Simulation summary

Q: What does PBEsol on HSE06 geometries give for bromine at the oxygen position (Br_O) in monoclinic hafnium oxide (charge +2, spin 1/2, on the O site with 3 Hf at a mean 2.08 Å, about C1 symmetry, nucleus: O with 3 Hf at 2.08 to 2.14 Å, 5.29 Å from the atom with the most spin) (remark: this charge is never the stable one)?
A: The ¹⁷O isotropic hyperfine coupling constant is -4.02 MHz, the electron–nuclear dipolar coupling constant T for ¹⁷O (A∥ = A_iso + 2T) is -4.77 MHz, the oxygen-17 quadrupole coupling constant (QCC) is 1.96 MHz and the ∫(ρ↑ − ρ↓) dV over the atom's Voronoi cell is 0.032 electrons.

Q: What does HISS give for As on Si's site next to C on O's site in α-quartz SiO2 (P3221) (net spin 0 μB at charge -1 and 1 μB at charge -2, in a metastable form at charge -1) (remark: it has rearranged away from the named sites; one charge is never the lowest (negative U); the pair isn't bound at some charges; such values missed their lab check)?
A: The E_rel (q = -1, from the q = -2 geometry) is 2.53 eV, the Huang–Rhys factor on the q = -1 potential energy surface, starting from the q = -2 structure is 85, the effective phonon energy at charge -1, -1/-2 configuration coordinate is 27 meV, the effective phonon energy at charge -2, -1/-2 configuration coordinate is 30 meV and the luminescence band width at 0 K for capture of a hole by the defect with charge -2 is 0.65 eV.